DFT results

PET-OMat, on slabs that it relaxed and DFT didn't run on U₃Au₃Sn₄ intermetallic (space group #220), face: (1 0 0) finished: weighted surface energy of the Wulff shape (slabs relaxed by MLIP only) = 0.91 J m⁻², percentage of total facet area on the dominant form of the equilibrium habit, from slabs relaxed by a machine-learned force field (MLFF) alone = 39 %, Wulff shape flatness (slabs relaxed with an MLIP only) = 1, equilibrium morphology elongation from slabs optimized solely with a machine-learned force field = 1, Wulff particle sphericity Ψ (slabs relaxed by MLFF only) = 0.98, fraction of the equilibrium crystal shape covered by {100} facets, from slabs relaxed only with a machine-learned potential = 0.00 %
HSE06 hybrid DFT run on NiTiF₈ (nickel titanium fluoride) (space group #59) finished: theoretical direct band gap = 3.62 eV
HSE06 hybrid DFT run on LiLuMgN₂ (lithium lutetium magnesium nitride) (space group #156) finished: theoretical direct band gap = 3.99 eV, theoretical band gap in the presence of spin-orbit coupling = 3.29 eV
r2SCAN meta-GGA run on Hf₁₉C₁₂Te₅ (space group #10) finished: bulk elastic modulus = 168 GPa
r²SCAN+rVV10 run on Hf2CI2 (space group P-3c1), (0001) surface finished: specific surface energy = 0.15 J m⁻²
HSE06 hybrid DFT run on Ta₂O₅ (tantalum oxide) (space group #221) finished: theoretical bandgap energy = 3.81 eV [experimental value: Ta2O5 (orthorhombic): band gap = 4.1 eV]
r2SCAN meta-GGA run on TiTaBi intermetallic (space group #129) finished: bulk elastic modulus = 48 GPa
HSE06+D3 run on RbKLiAlAs2 (space group Cmce) finished: magnetization M = 0.00 μB/atom